Crystal  Space group  Theory  Rigidity modulus [GPa]  Young's modulus [GPa]
Ti3O  Pmma  r2SCAN  105  255